Calculated properties

Formula; Space group; Case; Functional; Remark; Result
non-polar orthorhombic (Pbcn) HfO2 with Mg on 3.12% of the cation sites and Nb on 6.25% of the cation sites; -; stress-free, one quasi-random Hf29Nb2MgO64 cell; LDA; not checked against measurements; "shortest edge of the pseudocubic cell 4.868 Å; middle edge of the pseudocubic cell 5.134 Å; longest edge of the pseudocubic cell 5.636 Å"
Mo substituting for Ti at the (113) twin boundary in C54 TiSi2; -; one solute atom per 0.72 nm², with a the shortest axis and c the longest; RPBE; "not checked against measurements; the fracture surfaces are metastable"; Rice-Wang change in the work of separation per solute atom (negative if embrittling) (solute left where the cleavage finds it) 0.41 eV
GaSe-type In2SeTe bilayer (upper layer Te-In-In-Se, lower layer Se-In-In-Te, from the bottom) sliding from AbbA BccB to AbbA CaaC stacking; -; stacking notation starts at the bottom, capitals mark anions; rev-vdW-DF2; "not checked against measurements; sensitive to the choice of valence shells"; "energy of a shear domain wall (Frenkel-Kontorova model) 0.633 eV/nm; energy of a tensile domain wall (Frenkel-Kontorova model) 1.038 eV/nm; width of a tensile domain wall (Frenkel-Kontorova model) 5.39 nm"
GaN (gallium nitride); -; fluorine-scandium pair (F_i–Sc_Ga), charge state -1; r²SCAN; -; "Bader charge of Ga (one atom 3.5 Å from the defect's centre) 1.61 e; Bader charge of N (one atom 3.7 Å from the defect's centre) -1.63 e; Bader charge of Ga (one atom 4.1 Å from the defect's centre) 1.60 e"
hydroxylated α-Al2O3(0001), with 15.3 bridging OH per nm²; -; ordered monolayer of the aminosilane C10H16F9NSi (O-H* + R-SiMe2(NMe2) → O-SiMe2R* + HNMe2, R = 1H,1H,2H,2H-perfluorohexyl), 3.41 molecules per nm², 2 per cell; optB88-vdW on rev-vdW-DF2 geometries; "this kind of calculation missed its lab check; such changes were mostly too negative"; change in work function on coating (the step in the vacuum level, with no band bending) 2.37 eV
2H-MoSe2 (P63/mmc) with F on 6.25% of the Se sites (2.0×10²¹ cm⁻³); -; bulk layered crystal, periodic array of neutral dopants, at the undoped r2SCAN+rVV10 lattice, site symmetry m, no spin-orbit coupling; TASK on r2SCAN+rVV10 geometries; "not checked against measurements; another form is close in energy, and other methods may prefer it"; "magnetic moment per dopant 1 μB; magnetic moment on F 0.04 μB; magnetic moment on F's neighbors 1.11 μB"
Y_Hf in the TiN(001)/m-HfO2(010)/TiN(001) stack with 7.5 excess O per nm²; -; in m-HfO2, 3.1 Å from the outermost atomic plane of the electrode at interface 1, coordinated by 7 O, 9.4×10¹³ cm⁻²; HSE06; one site in one model; "number of Bader electrons that the electrode gains from the defect -0.32; Bader charge of the Y atom 2.25 e"
BiSbTe3; No. 10; platinum interstitial defect (Pt_i), chemically ordered alloy; HSE06; this charge state isn't settled; distance from the Pt atom to its nearest neighbour, Te (charge +4) 2.72 Å
ordered Hf0.5Zr0.5O2; No. 7; vacancy-yttrium pair (V_O–Y_Zr), on the O sublattice with 1 Hf and 2 Zr neighbours, average bond length 2.11 Å, total magnetization 0 μB for q = -1 and 1 μB for q = -2, in a metastable structure at q = -1; HSE06; "one charge is never the lowest (negative U); the pair isn't bound at some charges; from an extrapolated curve; such values missed their lab check"; "relaxation energy (charge -2, from the geometry of charge -1) 0.76 eV; Huang Rhys factor (charge -2, from the geometry of charge -1) 20"
Si; -; sodium-gold pair (Na_i–Au_Si), spin magnetic moments of 0 and 1 μB in charge states 0 and -1, respectively, metastable in charge state 0; r²SCAN; "the spin is unsure; a lower electronic state was found; such energies were too low in their lab check"; "vertical emission energy if radiative (electron capture at charge 0) 0.15 eV; vertical photoionization energy (electron release from charge -1) 0.33 eV; vertical emission energy if radiative (hole capture at charge -1) 0.44 eV; vertical photoionization energy (hole release from charge 0) 0.63 eV"
amorphous In-Zn oxide (In:Zn = 1:2); -; In atom (bonded to 5 O at 2.07 to 2.51 Å), defect-free, quenched sample 6; r²SCAN; "such values missed their lab check, which had only other elements; a learned potential made the glass"; "quadrupole coupling C_Q of ¹¹⁵In -146 MHz; field-gradient asymmetry η 0.60"
ZrN (zirconium nitride); No. 225; stretched along [100] with all other stress components relaxed to a constant 8 GPa hydrostatic pressure, stress and strain in excess of their hydrostatic values; RPBE; "not checked against measurements; in r2SCAN an instability sets in before the peak"; "ideal tensile strength (first peak of the true stress) 31.6 GPa; engineering tensile strain at the peak stress 12.5 %"
monoanion [Ca(C4H4O6)(OH)(H2O)4]⁻ in water solution; -; "distorted octahedral, singlet, ligand bound by 1 carboxyl O, protonated at alcohol O ×2; ligand, in any protonation state: L-tartrate"; B3LYP-D4/C-PCM with no outer waters; -; highest harmonic wavenumber 3877 cm-1
clean Ir(111); -; recoil ejection of Ir from the surface, single trajectory, 9.783 eV recoil of the topmost Ir atom along the outward surface normal, 9 Ir–Ir bonds to the substrate, cell area 0.76 nm², T = 0 K; r2SCAN molecular dynamics; -; "magnetic moment within the Ir's atomic spheres (at 190.19 fs) 2.51 μB; magnetic moment within the Ir's atomic spheres (at 250.19 fs) 2.45 μB"
the aqueous conversion of [TeO(C2HO4)2(OH)3]⁻ (octahedral, singlet, ligand bound by 2 carboxyl O, protonated at carboxyl O ×2) to [Te(C2O4)2(OH)3]⁻ (octahedral, singlet, ligand bound by 3 carboxyl O); -; "balanced by liquid water; ligand, in any protonation state: oxalate"; PBE0-D3(BJ)/SMD//B3LYP-D4 with no outer waters; not checked against measurements; standard Gibbs energy change at 25 °C -1.6 kJ/mol
aqueous F⁻-induced Si–Si bond cleavage in SiH3–SiH3, a cluster model for silicon; -; associative pathway, 6 additional explicit waters, etchant concentration 1 mol/L; DLPNO-CCSD(T)/CBS//B3LYP-D4 plus ωB97M-V/SMD solvation; "this method missed its lab check; no saddle was found, so a constrained structure stands in for it"; "Gibbs energy of the second transition state relative to the separated reactants (Si-Si breaks, 25 °C) 86.1 kJ/mol; Gibbs energy of the third transition state relative to the separated reactants (Si-O forms, 25 °C) 86.1 kJ/mol"